Calculated properties

ordered Rb₀.₂Li₀.₈F (No. 65) by r²SCAN0 -> magnetic moment 0.0 μB/atom
LiMgF₃ (No. 161) by r²SCAN -> magnetic moment 0.0 μB/atom
Na₃(CO₃)F (No. 24) by r²SCAN -> magnetic moment 0.0 μB/atom
Cu3Pd2O5 (P42/m) by r²SCAN -> magnetic moment 0.0 μB/atom
Th₆IrZn₂ (No. 87) by GGA-PBE -> magnetic moment 0.0 μB/atom
Li₂In₂SiTe₆ (No. 9) by r²SCANh -> magnetic moment 0.0 μB/atom
Zr₂BeB₃ (No. 187) by r²SCAN -> magnetic moment 0.0 μB/atom
Cu₃SnI₆ (No. 149) by r²SCAN+rVV10 -> magnetic moment 0.0 μB/atom
YRhSi (No. 62) by r²SCAN -> magnetic moment 0.0 μB/atom
LiSrGdTe₃ (No. 63) by GGA-PBE -> magnetic moment 0.0 μB/atom
Cu2WS4 (I-42m) by HSE06 -> magnetic moment 0.0 μB/atom
LiMg₆CrO₈ (No. 123) by r²SCAN+U -> magnetic moment 0.0 μB/atom
NpPd2Ge2 (I4/mmm) by GGA-PBE -> magnetic moment 0.0 μB/atom
CdPoO3 (R-3) by r²SCAN+rVV10 -> magnetic moment 0.0 μB/atom
TlFe₂S₂ (No. 63) by r²SCAN (remark: the magnetic order is undecided) -> magnetic moment 0.0 μB/atom
Fe₃Cl₈ (No. 164) by r²SCAN+rVV10 (remark: the magnetic order is undecided) -> magnetic moment 0.0 μB/atom